Computed values

β-silicon carbide, Si-site Nb, N_defect = 1e20 cm^-3, charge state +1, free-carrier scattering omitted
functional: HSE06 (partly with r2SCAN force constants) + T-matrix and Boltzmann transport
remark: the same calculation in r2SCAN missed its lab check on dopants that give free carriers; the defect's scattering is probably a little low; may not be converged in the phonon mesh; from a small supercell, whose images affect the defect strongly
lattice thermal conductivity κL at 300 K for a boundary mean free path of 20 nm: 30.5 W m⁻¹ K⁻¹
lattice thermal conductivity κL at 300 K for a boundary mean free path of 100 nm: 65.5 W m⁻¹ K⁻¹
lattice thermal conductivity κL at 300 K for a boundary mean free path of 1000 nm: 105 W m⁻¹ K⁻¹